Computed values

At the PBEsol level, Mg3P2 (P-3m1) shows a harmonic average of the effective mass of holes over crystal directions of 0.297 mₑ, a G_H of 30.27 GPa, a VRH Young's modulus of 78.50 GPa, a stiffness matrix element C11 of 118.1 GPa and a stiffness matrix element C12 of 55.73 GPa.
According to PBEsol, Mg₂CdSnS₄ (magnesium cadmium tin sulfide) (R3m) has a harmonic average of the effective mass of holes over crystal directions of 0.676 mₑ, a G_H of 37.05 GPa, a VRH Young's modulus of 95.34 GPa, a stiffness matrix element C11 of 119.9 GPa and a stiffness matrix element C12 of 47.25 GPa.
According to PBEsol, ordered Sc₀.₅In₀.₅N (R3̄m) has a harmonic average of the effective mass of holes over crystal directions of 0.401 mₑ, a G_H of 110.2 GPa, a VRH Young's modulus of 278.5 GPa, a stiffness matrix element C11 of 384.6 GPa and a stiffness matrix element C12 of 114.2 GPa.
At the r2SCAN+rVV10 level, In2Ga2AlAs2Sb3 (Cm) shows a harmonic average of the effective mass of holes over crystal directions of 0.091 mₑ and a ΔE_mix vs. Cm Ga₄AlAs₂Sb₃ and Cm In₄AlAs₂Sb₃ of 3.824 meV/atom.
At the LDA level, CaMg₅As₄ (calcium magnesium arsenide) (P3̄m1) shows a harmonic average of the effective mass of holes over crystal directions of 0.206 mₑ, a G_H of 32.84 GPa, a VRH Young's modulus of 83.08 GPa, a stiffness matrix element C11 of 109.4 GPa and a stiffness matrix element C12 of 47.21 GPa.
At the r2SCAN level, ordered K₁.₅Na₀.₅Se (P4̄m2) (remark: doubtful: two programs disagree under PBEsol) shows a harmonic average of the effective mass of holes over crystal directions of 3.236 mₑ.
According to MS0, LiCaCl₃ (lithium calcium chloride) (R3c) has a harmonic average of the effective mass of holes over crystal directions of 1.475 mₑ.
At the TASK level, TlBr₂I (C2/m) shows a harmonic average of the effective mass of holes over crystal directions of 1.270 mₑ.